Crystal  Functional  Remark  Result
amorphous Al53Y47 oxynitride with 35% N  r2SCAN+rVV10  a learned potential made the glass; this method failed its lab check; its conductivities tend to be low  Allen-Feldman thermal conductivity (100 K) 0.429 W/(m K); Allen-Feldman thermal conductivity (150 K) 0.615 W/(m K); Allen-Feldman thermal conductivity (200 K) 0.752 W/(m K); Allen-Feldman thermal conductivity (250 K) 0.850 W/(m K); Allen-Feldman thermal conductivity (400 K) 1.01 W/(m K); Allen-Feldman thermal conductivity (500 K) 1.06 W/(m K)
non-crystalline silicon-boron-carbon (15 at.% Si, 16 at.% B and 69 at.% C, mass density 2.917 g cm⁻³)  r2SCAN+rVV10  a learned potential made the glass; this method failed its lab check; its conductivities tend to be low  Allen-Feldman thermal conductivity (600 K) 2.04 W/(m K)